According to PBEsol on r²SCAN geometries, Br_S at the (111) intrinsic stacking fault in zinc monosulfide (ZnS) in F$\bar{4}$3m, no. 216 (charge +1) (remark: not checked against measurements) has a segregation energy (on the site nearest the fault plane, negative if bound, from the side of the polar fault on which the guest's energy is lower) of -0.001 eV and a segregation energy (on the lowest site near the fault, negative if bound, from the side of the polar fault on which the guest's energy is lower) of -0.011 eV.

At the PBEsol on r²SCAN geometries level, substitutional Ir on the Ti site at the maximum of the generalized stacking fault energy (GSFE) curve for 1/3[$\bar{1}$2$\bar{1}$0] slip on the (10$\bar{1}$0) plane in titanium (Ti) in P6$_{3}$/mmc, no. 194 (remark: not checked against measurements; the reference site may not be converged) shows a segregation energy (on the site nearest the fault plane, negative if bound) of -0.322 eV and a segregation energy (on the lowest site near the fault, negative if bound) of -0.489 eV.

According to r²SCAN (VASP), Zn replacing Cd at the I$_{2}$ fault, (0001) plane, in cadmium(II) selenide (CdSe) in P6$_{3}$mc, no. 186 (charge 0) (remark: not checked against measurements) has a segregation energy (on the site nearest the fault plane, negative if bound) of -0.006 eV, a segregation energy (on the lowest site near the fault, negative if bound) of -0.007 eV and a change in the fault energy per 1% of sites (of the Cd sites, estimated for a dilute random solution) of -0.2 mJ/m².

At the PBEsol on rescaled r²SCAN geometries (VASP) level, Tl solute atom at an B lattice site, coherent TB on (111), in boron monophosphide (BP) in F$\bar{4}$3m, no. 216 (a rotation twin, charge 0) (remark: not checked against measurements) shows a segregation energy (on the site nearest the fault plane, negative if bound) of -0.226 eV.

At the r2SCAN level, substitutional Zr on the Ta site at the maximum of the generalized stacking fault energy (GSFE) curve for 1/2[1$\bar{1}$1] slip on the (110) plane in elemental tantalum (Ta) in Im$\bar{3}$m, no. 229 (remark: not checked against measurements) shows a segregation energy (on the site nearest the fault plane, negative if bound) of -0.283 eV and a change in the fault energy per 1% of sites (estimated for a dilute random solution) of -11.5 mJ/m².

According to RPBE on rescaled rev-vdW-DF2 geometries, Rh in place of one Si atom 0.6 Å below the Ni-terminated δ-Ni2Si(100) surface (axes b < a < c) (remark: the same calculation in rev-vdW-DF2 missed its lab check on pure metals) has a segregation energy (from the like site 3.5 Å deep, negative if this site is favored) of -0.18 eV.

At the PBEsol on r²SCAN geometries level, V replacing Hf at the I$_{2}$ fault, (0001) plane, in hafnium metal (Hf) in P6$_{3}$/mmc, no. 194 (remark: not checked against measurements; this method finds another magnetic state) shows a segregation energy (on the site nearest the fault plane, negative if bound) of -0.069 eV and a segregation energy (on the lowest site near the fault, negative if bound) of -0.093 eV.

At the RPBE on r²SCAN geometries level, Nb replacing Re at the I$_{2}$ fault, (0001) plane, in rhenium (Re) in P6$_{3}$/mmc, no. 194 (remark: not checked against measurements) shows a segregation energy (on the site nearest the fault plane, negative if bound) of -0.419 eV.